reduced-density amorphous InGaZnO$_{4}$ (ρ = 4.75 g cm⁻³), Ga atom (neighbours O at 1.83, 1.86, 1.86 and 1.86 Å; nearest metal In at 2.99 Å; 4.88 Å from the defect) at an O vacancy (charge +1; the missing O was bonded to 2 In and 1 Ga; nearest metals In at 1.8 Å, Ga at 2.0 Å, Zn at 3.0 Å, In at 3.1 Å and Ga at 3.4 Å)
functional: r2SCAN meta-GGA
remark: not checked against measurements; a learned potential made the glass; this method's Ga and In couplings were 30 to 70% too small in two measured radicals; the isotropic part lacks core polarization; this form is never the stable one in HSE06
⁶⁹Ga Fermi-contact hyperfine constant: 24.1 MHz
smallest-magnitude ⁶⁹Ga A-tensor principal value: 22.0 MHz
principal ⁶⁹Ga hyperfine coupling constant of intermediate magnitude: 22.4 MHz
largest-magnitude principal value of the ⁶⁹Ga hyperfine tensor: 27.8 MHz